Computed values

compound & symmetry & case & theory & remark & result \\
\hline
cubic Y2O3 & Ia-3 & Al on Y's site next to F on O's site, charge 0, C1 symmetry, local vibrational mode: the highest of 2, mainly a stretch of O-Al & HSE06 at r²SCAN's lattice & its lab check passed, but had no case like this; may lie within the host's longitudinal optical band & harmonic wavenumber 648 cm-1 \\
Al substituting for Si at the coincidence interface of tetragonal WSi2(110) with N-terminated TiN(111) & - & one solute atom per 0.71 nm², matched at 4:9 surface cells, rotated by 0.2°, TiN strained by 1.2% and 0.4% & DFT-r2SCAN & this method missed its lab check; an idealized interface, with no sites tried inside the TiN; may not be fully relaxed; the fracture surfaces are metastable & Rice-Wang change in the work of separation per solute atom (negative if embrittling) (solute on the TiN fracture surface) 0.03 eV; change in the work of separation per area (solute on the TiN fracture surface) 0.01 J/m² \\
antipolar Pbca ZrO$_{2}$ (001) slab in vacuum (6 cation layers) & - & indexed using lattice constants 10.1 × 5.3 × 5.1 Å, uncoated, 1 V_O and 1 Zr-site Sr per lateral cell of 53 Å², dopants confined to the second cation plane from the top & one-shot HSE06 on r²SCAN+rVV10 orbitals and geometries & not checked against measurements; includes a lasting rearrangement of the host & solution energy (taking up rock-salt SrO and giving off monoclinic ZrO2) -0.660 eV per Sr \\
amorphous In-Ga-Zn oxide (In:Ga:Zn = 2:1:3) & - & In atom (bonded to 6 O; 2.87 Å from the defect) at an O vacancy holding two H (charge +2; as one H on metal and a hydroxyl; the missing O was bonded to 4 In; nearest metals In at 2.2 Å, In at 2.2 Å, In at 2.5 Å, Zn at 3.0 Å and In at 3.1 Å) & LAK on r²SCAN geometries & such values missed their lab check, which had only other elements; a learned potential made the glass; includes a lasting rearrangement of the glass & quadrupole coupling C_Q of ¹¹⁵In 225 MHz \\
amorphous In-Ga-Zn oxide (In:Ga:Zn = 5:1:3) & - & In atom (bonded to 6 O; 3.52 Å from the defect) at an O vacancy holding one H (charge -1; as H on metal; the missing O was bonded to 2 In and 2 Zn; nearest metals In at 1.6 Å, In at 2.0 Å, Zn at 2.1 Å, Zn at 3.2 Å and Zn at 3.5 Å) & HSE06 on r²SCAN geometries & such values missed their lab check, which had only other elements; a learned potential made the glass; metals trap two of the electrons, and in HSE06 such forms are almost never as stable as charge +1 & quadrupole coupling C_Q of ¹¹⁵In -212 MHz \\
BiSbTe3 & P2/m & Mo on Sb's site, an ordered alloy & r²SCAN+rVV10 & - & distance from the Mo atom to its nearest neighbour, Te (charge 0) 2.85 Å; displacement of the Mo atom from the lattice site (charge 0) 0.19 Å \\
amorphous Ga-Zn oxide (Ga:Zn = 5:1) & - & O atom (bonded to 3 Ga; 3.74 Å from the defect) at an O vacancy holding two H (charge 0; as two H on metals; the missing O was bonded to 3 Ga; nearest metals Ga at 1.7 Å, Ga at 1.9 Å, Ga at 2.3 Å, Ga at 3.3 Å and Ga at 3.4 Å) & HSE06 on r²SCAN geometries & such values missed their lab check; a learned potential made the glass & quadrupole coupling C_Q of ¹⁷O 3.59 MHz \\
initially bare amorphous InGaZnO4, after adsorbing 3.4 HF per nm² & - & removal of one surface atom as GaF3(g), 1.16 nm² cell & r²SCAN+rVV10 & not checked against measurements; a rebuilt layer, which a real surface needn't reach; an upper bound; one patch of a glass that a learned potential made & removal energy (at the easiest site found, with any ligands taken from the surface) 6.82 eV \\
isolated slab of 10 cation layers cleaved from bulk rutile TiO$_{2}$ (P42/mnm) along the (001) plane & - & 2×2 cell of area 84 Å², 3 O added to each side in a peroxo configuration & r²SCAN+rVV10 & not checked against measurements & spacing between cation layers 1 and 2 (counted from the surface, mean of both faces) 1.051 Å; spacing between cation layers 2 and 3 (counted from the surface, mean of both faces) 1.847 Å; spacing between cation layers 3 and 4 (counted from the surface, mean of both faces) 1.192 Å; spacing between cation layers 4 and 5 (counted from the surface, mean of both faces) 1.750 Å; spacing between cation layers 5 and 6 (counted from the surface, mean of both faces) 1.225 Å \\
gaseous GaF3(PMe3) & - & name: trifluoro(trimethylphosphine)gallium & binary-encounter-Bethe (BEB) theory on G0W0 levels//ωB97X-D3(BJ) & not checked against measurements & electron-impact ionization rate coefficient (Maxwellian electrons, kT = 2 eV) 1.4e-16 m³/s; electron-impact ionization rate coefficient (Maxwellian electrons, kT = 3 eV) 1.7e-15 m³/s; electron-impact ionization rate coefficient (Maxwellian electrons, kT = 5 eV) 1.5e-14 m³/s; electron-impact ionization rate coefficient (Maxwellian electrons, kT = 10 eV) 9.9e-14 m³/s \\
interstitial H atom close to the interface of HfO$_{2}$/SiO$_{2}$ with Si$_{0.5}$Ge$_{0.5}$(001) pseudomorphically strained to Si & - & 0.6 Å into the amorphous SiO2 from interface 1, the upper (001) face of Si0.5Ge0.5 against SiO2, bonded to 1 Ge + 1 Si at charge +1, bonded to 1 Si at charge -1, Fermi level at the VBM of Si0.5Ge0.5, against H2 molecules & DFT-HSE06 & one site in one model; its depth differs with its charge; not checked against measurements & formation energy (charge +1) 0.92 eV \\
β-gallium oxide & - & complex formed by Si substituting for Ga and Zn substituting for Ga, charge +1, spin 1/2, on the Ga site with 4 O at a mean 1.84 Å and the Ga site with 4 O at a mean 1.84 Å, about C1 symmetry, nucleus: Ga with 4 O at 1.81 to 1.91 Å, 1.91 Å from the atom with the most spin & r²SCAN on HSE06 geometries & the isotropic part lacks core polarization; in a test radical the isotropic part was over 25% off the all-electron value & isotropic ⁶⁹Ga hyperfine coupling a -67.4 MHz; axial ⁶⁹Ga hyperfine coupling b (A∥ = a + 2b) -1.21 MHz \\
zinc-blende gallium arsenide & F$\bar{4}$3m, cubic & complex formed by B substituting for Ga and H in an interstitial position, defect charge 0, electron spin 1/2, point symmetry close to C_3v & r²SCAN on HSE06 geometries & - & net spin on all the As atoms 0.67 electrons; net spin on all the B atoms 0.12 electrons; net spin on all the Ga atoms 0.10 electrons; net spin on all the H atoms 0.12 electrons \\
zinc-blende gallium phosphide & - & Hg substituting for Ga, ground-state configuration in each charge state & DFT-r2SCAN & not checked against measurements & lowest principal value of the elastic dipole (positive if it expands the crystal) (charge 0) 0.2 eV; middle principal value of the elastic dipole (positive if it expands the crystal) (charge 0) 6.8 eV; highest principal value of the elastic dipole (positive if it expands the crystal) (charge 0) 6.8 eV \\
fluorine-terminated m-HfO$_{2}$($\bar{1}$11) with a F surface density of 18.3 nm⁻² & - & reaction Hf(NMe2)* + F* + Ga(NMe2)3(g) → Hf(NMe2)2* + GaF(NMe2)2(g) at a top Hf atom (originally bonded to 6 F; already out on the surface, 6.3 Å from its lattice site), with surface reconstruction, 1.31 nm² surface cell & r²SCAN+rVV10 & not checked against measurements; includes a rearrangement of the surface; the surface has many rebuilt forms, and lower ones may exist; the surface is metastable, as it has a lower form & reaction energy of the ligand's uptake 0.27 eV \\
gaseous SF4Cl & - & name: chlorotetrafluorosulfur & binary-encounter-Bethe (BEB) theory on G0W0 levels//ωB97X-D3(BJ) & not checked against measurements & electron-impact ionization rate coefficient (Maxwellian electrons, kT = 2 eV) 7.7e-17 m³/s; electron-impact ionization rate coefficient (Maxwellian electrons, kT = 3 eV) 8.8e-16 m³/s; electron-impact ionization rate coefficient (Maxwellian electrons, kT = 5 eV) 7.7e-15 m³/s; electron-impact ionization rate coefficient (Maxwellian electrons, kT = 10 eV) 5.2e-14 m³/s \\
orthorhombic (Pca2_1) Hf$_{0.5}$Zr$_{0.5}$O$_{2}$(001) ferroelectric capacitor with B-terminated TiB$_{2}$(0001) electrodes at zero bias & - & 8 cation planes in the ordered alloy film, lattice mismatch taken up by straining the AlB$_{2}$-type TiB$_{2}$, sharp-interface monodomain model, polarization relative to the cubic fluorite parent & HSE06 band edges on the r²SCAN+rVV10 line-up & this method missed its lab check & hole barrier (interface that the polarization points toward) 2.40 eV \\
Ni(CO)$_{4}$(ads) on NiSi$_{2}$(111) (Si-term., 5.2 CO/nm² preadsorbed) & - & 1.15 nm² of surface per periodic cell & rev-vdW-DF2 & - & Ni-C bond length within the adsorbate 1.81 Å; C-O bond length within the adsorbate 1.15 Å \\
Hf substituting for Mo in an amorphous Al$_{2}$O$_{3}$ capacitor with Mo(110) electrodes and 6.2 additional O atoms per nm² & - & electrode plane in contact with the oxide, interface 1, first shell of 6 Mo + 3 O, defect coverage 8.9×10¹³ cm⁻² & DFT-HSE06 & one site in one model & Bader charge of the Hf atom 1.89 e \\
Mo_Zn-doped MgZnO$_{2}$ (Pmc21) at 12.5% site fraction, 2.6×10²¹ Mo/cm³ & - & long-range-ordered alloy, q = 0 dopant with periodic images, r2SCAN lattice of the undoped host, site point group m, no SOC & LAK on r²SCAN geometries & not checked against measurements; the host is distorted throughout the cell; another form is close in energy, and other methods may prefer it & magnetic moment per dopant 2 μB; magnetic moment on Mo 1.66 μB; magnetic moment on Mo's neighbors 0.11 μB \\
Sc/Mo co-substituted Pca2₁ HfO$_{2}$ (Sc on 6.25% of cation sites, Mo on 3.12% of cation sites) & - & stress-free, Hf$_{29}$Sc$_{2}$MoO$_{64}$ SQS supercell, one configuration & DFT-r2SCAN & not checked against measurements & mean optical permittivity 4.84 \\
disilicon dinitride oxide & Cmc2$_{1}$, orthorhombic & migration of the Be interstitial, path: the lowest for long-range travel along one line, charge +2 & DFT-HSE06 & not checked against measurements & migration barrier 1.16 eV \\
CH$_{2}$CCH$_{2}$(ads) → CH$_{2}$CCH(ads) + H(ads) on the Co(0001) surface & - & - & optB88-vdW//rev-vdW-DF2 & the same calculation in rev-vdW-DF2 missed its lab check; the program warned about an electronic state; the saddle is mainly another motion than the bond's breaking & activation barrier from the adsorbed reactant 0.33 eV \\
the reaction Al(CH3)ClI* → AlClI* + CH3* on Al-terminated D023-ZrAl3(110) & - & - & RPBE//rev-vdW-DF2 & this method puts whole depositions too far uphill & reaction energy (each species adsorbed separately) 0.10 eV \\